Calculated properties

Compound, System, Method, ⟨d⟩ of the stretching bonds [Å]
α-cristobalite SiO₂(101) surface with 4.9 single silanol groups per nm², "band of the O-H stretch of hydrogen-bonded OH bonded to Si (one mode per cell) at the reacting site before the step O-MoCl4* + SiH4 → O-MoHCl3* + SiH3Cl (earlier: MoCl5 binds at O-H and loses Cl as HCl), 1.6 nm² per periodic cell", PBEsol, 0.985